Calculated properties

PBEsol gives Ti2CoPtSi2 in P21/m, monoclinic (+1.2% [100] uniaxial strain) a volume of 13.6 Å³/atom.